First-principles data

| Formula | Case | Theory | Remark | Core-level Si 2p3/2 binding-energy shift (relative to Si bonded to O and 3 C in gaseous SiMe3(OMe)) [eV] |
|---|---|---|---|---|
| a-SiO$_2$ with OH coverage of 4.1 nm⁻² | Si atom (in a molecule with no bond to the surface; bonded to O and 3 C) of intact adsorbed SiMe3(OMe), adsorbate coverage of 0.69 per nm² | PBEsol ΔSCF on r2SCAN+rVV10 geometries | not checked against measurements; one small patch, and a learned potential made the glass; the surface is metastable, as it has a lower form | -0.25 |